Calculated properties

According to HSE06 on r²SCAN geometries, an O atom (bonded to 1 In and 2 Ga; 3.83 Å from the defect) at an O vacancy holding one H (charge +1; as H on metal; the missing O was bonded to 2 In and 2 Ga; nearest metals Ga at 1.9 Å, Ga at 2.2 Å, In at 2.4 Å, In at 2.4 Å and Zn at 3.5 Å) in a-In–Ga–Zn–O with cation ratio In:Ga:Zn = 2:3:1 (remark: such values missed their lab check; a learned potential made the glass) has a ¹⁷O NMR quadrupolar coupling parameter C_Q of 6.11 MHz.